Simulation summary

amorphous SiO2 surface with an OH density of 4.1 nm⁻², Si2Cl6 adsorbed on a full inhibitor layer of (dimethylamino)trimethylsilane (bound by SiMe3(NMe2) + H* → SiC3H9* + C2H7N; 2.8 per nm²), 1.45 nm² cell, gas at 10 Pa; transition-state theory on optB88-vdW//r2SCAN+rVV10 (remark: not checked against measurements; one patch of a glass that a learned potential made; the slab has a lower form; with estimated vibrations); log10 of the equilibrium fractional coverage by the intact molecule, ignoring reactions (400 °C) -8.4
amorphous HfO2 surface with an OH density of 6.7 nm⁻², dichlorobis(cyclopentadienyl)hafnium adsorbed on a full inhibitor layer of acetic acid (bound by AcOH + OH* → C2H3O2* + H2O; 6.7 per nm²), 1.19 nm² cell, gas at 10 Pa; transition-state theory on rev-vdW-DF2//r2SCAN+rVV10 (remark: not checked against measurements; one patch of a glass that a learned potential made; with estimated vibrations); log10 of the equilibrium fractional coverage by the intact molecule, ignoring reactions (250 °C) -6.7
amorphous Si3N4 with surface densities of 4.3 NH2 and 4.3 NH per nm², SiCl4 adsorbed, 1.16 nm² cell, gas at 10 Pa; transition-state theory on optB88-vdW//r2SCAN+rVV10 (remark: not checked against measurements; includes a surface proton's move; one patch of a glass that a learned potential made; the slab has a lower form); log10 of the equilibrium fractional coverage by the intact molecule, ignoring reactions (250 °C) -2.8
clean Ru(0001), butanoic acid adsorbed, 1.01 nm² cell, gas at 10 Pa; transition-state theory on r2SCAN+rVV10; log10 of the equilibrium fractional coverage by the intact molecule, ignoring reactions (250 °C) -1.3
clean W(110), tetrakis(dimethylamido)molybdenum adsorbed on a full inhibitor layer of aniline (bound by aniline → C6H6N* + ½ H2; 2.0 per nm²), less one molecule per cell,, 1.48 nm² cell, gas at 10 Pa; transition-state theory on optB88-vdW//r2SCAN+rVV10 (remark: not checked against measurements; with estimated vibrations); log10 of the equilibrium fractional coverage by the intact molecule, ignoring reactions (250 °C) 0.0
amorphous Al2O3 surface with an OH density of 7.2 nm⁻², SiH3Cl adsorbed, 1.11 nm² cell, gas at 10 Pa; transition-state theory on r2SCAN+rVV10 (remark: not checked against measurements; includes a surface proton's move; one patch of a glass that a learned potential made; the slab has a lower form); log10 of the equilibrium fractional coverage by the intact molecule, ignoring reactions (250 °C) -3.8
clean Pt(111), MoO2Cl2 adsorbed on a full inhibitor layer of ethanol (bound by EtOH → C2H5O* + ½ H2; 4.2 per nm²), 1.67 nm² cell, gas at 10 Pa; transition-state theory on optB88-vdW//r2SCAN+rVV10 (remark: not checked against measurements; the reference layer relaxed to a lower form; with estimated vibrations); log10 of the equilibrium fractional coverage by the intact molecule, ignoring reactions (400 °C) -9.7
pristine TiN(100), methanethiol adsorbed, 1.16 nm² cell, gas at 10 Pa; transition-state theory on rev-vdW-DF2//r2SCAN+rVV10 (remark: not checked against measurements); log10 of the equilibrium fractional coverage by the intact molecule, ignoring reactions (250 °C) -5.7
hydroxylated monoclinic ZrO2 (-111) surface with a bridging OH density of 4.5 nm⁻², tricarbonyl(trimethylenemethane)ruthenium adsorbed on a full inhibitor layer of (dimethylamino)trimethylsilane (bound by SiMe3(NMe2) + H* → SiC3H9* + C2H7N; 3.0 per nm²), 1.33 nm² cell, gas at 10 Pa; transition-state theory on rev-vdW-DF2//r2SCAN+rVV10 (remark: not checked against measurements; with estimated vibrations); log10 of the equilibrium fractional coverage by the intact molecule, ignoring reactions (250 °C) -10.7
clean (001) surface of C54-TiSi2, HfCl4 adsorbed on a full inhibitor layer of aniline (bound by aniline → C6H6N* + H*; 4.5 per nm²), less one molecule per cell,, 1.57 nm² cell, gas at 10 Pa; transition-state theory on rev-vdW-DF2//r2SCAN+rVV10 (remark: not checked against measurements; the slab has a lower form; with estimated vibrations); log10 of the equilibrium fractional coverage by the intact molecule, ignoring reactions (250 °C) -9.2
H/Si(100)-(2×1) at one H per dimer atom, SiH3(NSi2H6) adsorbed, 1.18 nm² cell, gas at 10 Pa; transition-state theory on ωB97M-V//r2SCAN+rVV10 (remark: not checked against measurements); log10 of the equilibrium fractional coverage by the intact molecule, ignoring reactions (250 °C) -8.1
clean Mo(110), tetrakis(dimethylamido)hafnium adsorbed on a full inhibitor layer of butanethiol (bound by BuSH → C4H9S* + ½ H2; 5.9 per nm²), less one molecule per cell,, 1.54 nm² cell, gas at 10 Pa; transition-state theory on optB88-vdW//r2SCAN+rVV10 (remark: not checked against measurements; with estimated vibrations); log10 of the equilibrium fractional coverage by the intact molecule, ignoring reactions (250 °C) -8.4